Simulation summary

According to MACE-MPA-0 (machine-learned potential), a neutral Te-on-Bi antisite defect (Te_{Bi}) in a sheet of SiBiTe3 (30-atom cell, from the pure elements) has a formation enthalpy of 1.08 eV.
According to PET-MAD-S 1.6 (machine-learned potential), a neutral Cu vacancy (V_{Cu}) (site 1 of 2) in orthorhombic yttrium copper silicide (Y2Cu3Si) (space group Fmmm, no. 69) (36-atom cell, from the pure elements) has a formation enthalpy of 0.90 eV.
At the PBEsol level, a neutral Si-on-Te antisite defect (Si_{Te}) (site 2 of 2) in monoclinic Y6SiTe3S2 (space group C2/m, no. 12) (36-atom cell, from the pure elements) shows a formation enthalpy of 1.53 eV.
At the PBEsol level, a neutral Sc vacancy (6-fold site) in Sc3Ni4Ge4 (space group Immm) (33-atom cell, from the pure elements) shows a formation enthalpy of 3.31 eV.
At the r2SCAN level, a neutral Ru-on-Si antisite in Sc4Ru3Si (space group P4/mmm) (32-atom cell, from the pure elements) shows a formation enthalpy of 0.62 eV.
At the PET-OMAD-S (machine-learned potential) level, a neutral Zr vacancy (V_{Zr}) in trigonal Hf2ZrS4Te2 (space group P3m1, no. 156) (36-atom cell, from the pure elements) (remark: doubtful: it includes the strain energy of another functional's geometry) shows a formation enthalpy of 4.80 eV.
At the optB88-vdW level, a neutral Au vacancy (V_{Au}) in cubic intermetallic AuCu4Sn (space group F-43m, no. 216) (24-atom cell, from the pure elements) (remark: doubtful: it includes the strain energy of another functional's geometry) shows a formation enthalpy of 0.45 eV.
At the AM05 level, a neutral Al vacancy (V_{Al}) in rhombohedral RbAlC2O6 (space group R-3, no. 148) (40-atom cell, from the pure elements) (remark: doubtful: it includes the strain energy of another functional's geometry) shows a formation enthalpy of 11.98 eV.
According to rMS-RPBEl, a neutral Mo vacancy in Ti5Mo (space group P-1) (36-atom cell, Mo-rich) (remark: doubtful: it includes the strain energy of another functional's geometry) has a formation enthalpy of 2.38 eV.
According to mBEEF, a neutral Ir-on-Zr antisite defect (Ir_{Zr}) in tetragonal zirconium iridium platinum silicide (Zr2Ir3PtSi4) (space group P-4m2, no. 115) (40-atom cell, from the pure elements) (remark: doubtful: it includes the strain energy of another functional's geometry) has a formation enthalpy of 4.42 eV.
At the PBEsol level, a neutral Ge vacancy (V_{Ge}) (next to 1 Si and 3 Sn) in triclinic Si8Ge3Sn5 (space group P1, no. 1) (32-atom cell, from the pure elements) shows a formation enthalpy of 1.52 eV.
According to PET-OMAD-S (machine-learned potential), a neutral Ir vacancy (V_{Ir}) (site 1 of 3) in tetragonal lanthanum iridium zinc germanide (La2Ir4ZnGe3) (space group P-4m2, no. 115) (30-atom cell, from the pure elements) has a formation enthalpy of 1.58 eV.